{"formula": "reaction RuO(dmpd)* → Ru(dmpd)* + O* on Ru(0001)", "case": "dmpd: 2,4-dimethylpentadienyl", "xc": "harmonic transition-state theory on r²SCAN+rVV10//rev-vdW-DF2", "remark": "the same calculation in rev-vdW-DF2 missed its lab check on barriers; the barrier may be far too high, as the path may not begin at the reactant's lowest pose", "log10 of the forward rate constant in s⁻¹ (200 °C)": 7.8, "log10 of the forward rate constant in s⁻¹ (300 °C)": 8.7, "log10 of the forward rate constant in s⁻¹ (400 °C)": 9.3, "log10 of the backward rate constant in s⁻¹ (300 °C, per site at unit coverages)": 6.5}